First-principles data

When the loss of one H atom from adsorbed HCOOH to the Ru(10-15) surface, leaving COOH* and H*, at a C2H5 precoverage of 5.9 per nm² (slab cell with a surface area of 1.35 nm²) is calculated with rev-vdW-DF2 (remark: this method missed its lab check on clean surfaces' barriers; the layer has a lower arrangement that the search missed; the search may have missed a lower arrangement of the layer; the clean surface's value is doubtful), the difference in gas-referenced transition-state energy between the covered and clean surfaces (covered − clean) is 1.34 eV.